DFT results

cubic lanthanum oxide (Ia-3), W_i
functional: r2SCAN
nearest-neighbour W–O distance, charge state 0: 2.32 Å